First-principles data

aqueous [ZrF(OH)3(H2O)2], distorted octahedral, singlet
functional: B3LYP-D4/C-PCM with no outer waters
Zr–F bond distance: 1.998 Å
shortest Zr–O(hydroxide) distance: 2.009 Å
longest Zr–OH bond: 2.020 Å
d_min(Zr–OH2): 2.335 Å
Zr–H2O bond length (max): 2.373 Å